Computed values

DFT (r2SCAN) gives tetragonal Cu$_{2}$YKO$_{4}$ (space group P4/mmm) (at 300 K) a median group velocity of heat-carrying phonons along the direction of lowest thermal conductivity of 1.6 km s⁻¹ and a median lifetime of the phonons responsible for heat conduction along the hardest heat-flow direction of 7.5 ps. r²SCAN+rVV10 gives monoclinic AuCsPSeS$_{2}$ (space group C2/m) (at 600 K) a median group velocity of heat-carrying phonons along the direction of lowest thermal conductivity of 1.0 km s⁻¹ and a median lifetime of the phonons responsible for heat conduction along the hardest heat-flow direction of 5.3 ps. DFT (r2SCAN) predicts that orthorhombic zinc indate (space group Pnma) (at 600 K) has a median group velocity of heat-carrying phonons along the direction of lowest thermal conductivity of 1.7 km s⁻¹ and a median lifetime of the phonons responsible for heat conduction along the hardest heat-flow direction of 6.1 ps. DFT (r2SCAN) gives orthorhombic ScCuSrSe$_{3}$ (space group Cmcm) (at 300 K) a median speed of heat-carrying phonons along the highest-κ direction of 1.9 km s⁻¹ and a median τ$_{ph}$ (heat carriers, highest-κ direction) of 5.7 ps. r²SCAN+rVV10 gives monoclinic P$_{2}$Se (space group P2$_{1}$/m) (at 300 K) a median group velocity of heat-carrying phonons along the direction of lowest thermal conductivity of 1.3 km s⁻¹ and a median lifetime of the phonons responsible for heat conduction along the hardest heat-flow direction of 59 ps. r²SCAN+rVV10 gives monoclinic In$_{6}$Se$_{7}$ (space group P2$_{1}$/m) (at 300 K) a median speed of heat-carrying phonons along the highest-κ direction of 0.96 km s⁻¹ and a median τ$_{ph}$ (heat carriers, highest-κ direction) of 2.7 ps. r²SCAN+rVV10 gives hexagonal W$_{3}$VSe$_{8}$ (space group P$\bar{6}$m2) (at 300 K) a median group velocity of heat-carrying phonons along the direction of lowest thermal conductivity of 1.2 km s⁻¹ and a median lifetime of the phonons responsible for heat conduction along the hardest heat-flow direction of 150 ps. r²SCAN+rVV10 predicts that monoclinic La$_{4}$N$_{2}$Te$_{2}$S (space group C2/m) (at 300 K) has a median speed of heat-carrying phonons along the highest-κ direction of 1.5 km s⁻¹ and a median τ$_{ph}$ (heat carriers, highest-κ direction) of 10 ps. DFT (r2SCAN) gives orthorhombic HfGd$_{2}$O$_{5}$ (space group Pnma) (at 300 K) a median speed of heat-carrying phonons along the highest-κ direction of 2.1 km s⁻¹ and a median τ$_{ph}$ (heat carriers, highest-κ direction) of 17 ps. DFT (r2SCAN) gives AlTa$_{2}$C MAX phase (at 600 K) a median group velocity of heat-carrying phonons along the direction of lowest thermal conductivity of 2.1 km s⁻¹ and a median lifetime of the phonons responsible for heat conduction along the hardest heat-flow direction of 23 ps. DFT (r2SCAN) gives CrB-type YGe (at 300 K) a median speed of heat-carrying phonons along the highest-κ direction of 1.8 km s⁻¹ and a median τ$_{ph}$ (heat carriers, highest-κ direction) of 15 ps. DFT (r2SCAN) predicts that YOS (space group Cmce) (at 300 K) has a median group velocity of heat-carrying phonons along the direction of lowest thermal conductivity of 3.0 km s⁻¹ and a median lifetime of the phonons responsible for heat conduction along the hardest heat-flow direction of 11 ps. r²SCAN+rVV10 gives paraelectric antimony sulfide iodide (at 300 K) a median group velocity of heat-carrying phonons along the direction of lowest thermal conductivity of 0.88 km s⁻¹ and a median lifetime of the phonons responsible for heat conduction along the hardest heat-flow direction of 12 ps. DFT (r2SCAN) gives trigonal BaSiTeO$_{6}$ (space group P$\bar{3}$1c) (at 600 K) a median group velocity of heat-carrying phonons along the direction of lowest thermal conductivity of 2.3 km s⁻¹ and a median lifetime of the phonons responsible for heat conduction along the hardest heat-flow direction of 7.4 ps. DFT (r2SCAN) gives PrBi2O4Br (space group P4/mmm) (at 600 K) a median group velocity of heat-carrying phonons along the direction of lowest thermal conductivity of 1.7 km s⁻¹ and a median lifetime of the phonons responsible for heat conduction along the hardest heat-flow direction of 22 ps. r²SCAN+U predicts that BaCr(PO4)2 (space group C2/m) (at 600 K) has a median speed of heat-carrying phonons along the highest-κ direction of 2.3 km s⁻¹ and a median τ$_{ph}$ (heat carriers, highest-κ direction) of 0.54 ps.